{"formula": "β-Si₃N₄", "case": "titanium-on-silicon substitution (Ti_Si), charge -1, spin 1/2, about Cs symmetry, nucleus: Si with 4 N at 1.67 to 1.74 Å, 2.99 Å from the atom with the most spin, mean of 2 alike", "xc": "PBEsol on HSE06 geometries", "remark": "the isotropic part lacks core polarization", "isotropic ²⁹Si hyperfine coupling a [MHz]": -50.2, "axial ²⁹Si hyperfine coupling b (A∥ = a + 2b) [MHz]": -2.12}
{"formula": "Si", "case": "substitutional gold dopant (Au_Si), charge +1, spin 1, about Cs symmetry, nucleus: Si with 4 Si at 2.34 to 2.36 Å, 3.88 Å from the atom with the most spin, mean of 2 alike", "xc": "r2SCAN on HSE06 geometries", "remark": "the ground state is unsure; the isotropic part lacks core polarization", "isotropic ²⁹Si hyperfine coupling a [MHz]": -7.17, "axial ²⁹Si hyperfine coupling b (A∥ = a + 2b) [MHz]": -2.00}
{"formula": "4H-SiC", "case": "fluorine-on-carbon substitution adjacent to a phosphorus-on-silicon substitution (F_C–P_Si), 4H polytype, charge +1, spin 1/2, on the hexagonal site of Si and the quasi-cubic site of C, about C1 symmetry, nucleus: Si with 3 C at 1.86 to 1.88 Å, with the most spin", "xc": "DFT-HSE06", "remark": "the isotropic part lacks core polarization", "isotropic ²⁹Si hyperfine coupling a [MHz]": -421, "axial ²⁹Si hyperfine coupling b (A∥ = a + 2b) [MHz]": -60.0}
{"formula": "Si₂N₂O", "sg": "Cmc2₁", "case": "iron-on-silicon substitution (Fe_Si), charge +1, spin 3/2, about C1 symmetry, nucleus: Si with 1 O at 1.61 Å and 3 N at 1.71 to 1.76 Å, 2.99 Å from the atom with the most spin", "xc": "PBEsol on HSE06 geometries", "remark": "the ground state is unsure; the isotropic part lacks core polarization", "isotropic ²⁹Si hyperfine coupling a [MHz]": -4.54, "axial ²⁹Si hyperfine coupling b (A∥ = a + 2b) [MHz]": -0.87}
{"formula": "zincblende Si₀.₅Ge₀.₅", "case": "fluorine interstitial (Fᵢ), an ordered alloy, charge 0, spin 1/2, about Cs symmetry, nucleus: Si with 4 Ge at 2.40 to 2.41 Å, 5.99 Å from the atom with the most spin, mean of 6 alike", "xc": "r2SCAN on HSE06 geometries", "remark": "this charge is never the stable one; the isotropic part lacks core polarization", "isotropic ²⁹Si hyperfine coupling a [MHz]": -12.1, "axial ²⁹Si hyperfine coupling b (A∥ = a + 2b) [MHz]": -0.62}
{"formula": "low quartz (SiO₂)", "case": "iridium-on-silicon substitution (Ir_Si), charge +2, spin 1/2, about C2 symmetry, nucleus: Si with 4 O at 1.58 to 1.74 Å, 3.23 Å from the atom with the most spin, mean of 2 alike", "xc": "DFT-HSE06", "remark": "the isotropic part lacks core polarization", "isotropic ²⁹Si hyperfine coupling a [MHz]": 1.66, "axial ²⁹Si hyperfine coupling b (A∥ = a + 2b) [MHz]": -0.43}